Simulation summary

Q: What does rev-vdW-DF2 give for a sheet of Sb2Ge3O9 [P63/m] (1 layer)?
A: The cleavage energy is 0.66 J m-2.